Computed values

Formula; Symmetry; System; experiment; Theory; Remark; Result
CaGd3Tb4N8; Cmmm; -; -; r2SCAN; 4f levels left out; calculated band-gap energy 0.0 eV
EuPt2Si2; I4/mmm; -; -; r2SCAN; -; magnetic moment 0.0 μB per atom
L12 hafnium trialuminide; -; -; -; r2SCAN, from the Fermi surface; -; average plasma frequency ωp 7.38 eV
Ni3GaAlSi4 (010); Imm2; non-spin-polarized; -; r2SCAN; -; surface energy 1.6 J/m²
Y6Cu16Al7; Fm-3m; -; -; r2SCAN; the magnetic order is undecided; "maximum atomic magnetic moment μ_max 0.03 Bohr magnetons; μ_0M_s 0.02 T; absolute value of the spin polarization at EF 5 %"
gallium antimonate (GaSbO4); I41md; -; -; r2SCAN; -; bulk modulus K 214 GPa
Ca8PoS7; R-3m; -; -; HSE06; -; "calculated min. direct gap 2.16 eV; calculated band gap in the presence of spin-orbit coupling 0.32 eV"
Na2ZnNiO4; P2/c; ion: O, by: vacancy, directions: 1; -; a learned potential (on structures that it relaxed and DFT didn't); -; MLIP migration energy for vacancy-mediated O diffusion along the most favorable pathway 1.61 eV
silicon diiodide (SiI2); Pnma; (101) surface; -; r2SCAN+rVV10; -; surface energy 0.1 J/m²
indium arsenate (InAsO4); P3121; -; -; HSE06; -; "calculated min. direct gap 4.60 eV; calculated band gap in the presence of spin-orbit coupling 4.48 eV; ρ_calc 4.35 g/cc; formation energy with respect to competing phases 64 meV/atom"
CsBO2; R-3c; (0001) surface; -; r2SCAN+rVV10; -; surface energy 0.3 J/m²
Zr5ZnGe3; P63/mcm; -; -; r2SCAN; -; average vacancy-set energy 1.85 eV
uranyl selenite (UO2(SeO3)); P21/m; -; -; r2SCAN+rVV10; -; "elastic shear modulus 24 GPa; Young's modulus 58 GPa"
Cs2TeF4; P4/mmm; -; -; r2SCAN+rVV10; -; formation energy from the elements -2.5 eV atom⁻¹
YBiSc2(BO3)4; R-3; -; -; derived from HSE06, and from the study of self-trapping (r2SCAN, with the carrier's self-interaction removed), with any spin-orbit correction; -; calculated electron polaron level relative to the valence band maximum, with any spin-orbit correction to Eg 2.12 eV
CuMoO4-III; P-1; -; -; r2SCAN+U; -; magnetic moment 0.0 μB per atom
BeCoRhO4 (101); P4122; non-spin-polarized; -; r2SCAN; may be polar; surface energy 1.9 J/m²
B5As3S3; Cc; -; -; r2SCAN+rVV10; -; "elastic shear modulus 102 GPa; Young's modulus 236 GPa"
CuV2O5; Pmmn; -; -; r2SCAN; -; formation energy from the elements -2.2 eV atom⁻¹
Ti5V4C6; C2/m; -; -; r2SCAN; -; "elastic shear modulus 137 GPa; Young's modulus 338 GPa"
Sr2SnSe3; P-3m1; -; -; r2SCAN; -; formation energy from the elements -1.7 eV atom⁻¹
CsRbKSnBS5; P-1; -; -; r2SCAN+rVV10; -; "area-averaged γ of the equilibrium crystal shape (ECS) 0.24 J/m²; surface area fraction of the dominant form on the equilibrium crystal shape 33 %; Wulff shape flatness 1.34; elongation of the equilibrium crystal shape 1.06; sphericity of the equilibrium crystal shape 0.88; energy of formation of a 5 nm nanocrystal -1.016 eV atom⁻¹"
bismuth vanadate (BiVO4); P3221; -; BiVO4 (pucherite, Pbcn): density = 6.69 g/cm³; r2SCAN; -; "ρ_calc 5.07 g/cc; cohesive energy per atom 5.13 eV atom⁻¹"
cadmium hydroxychloride (Cd(OH)Cl); P63mc; -; -; r2SCAN+rVV10; -; bulk modulus K 51 GPa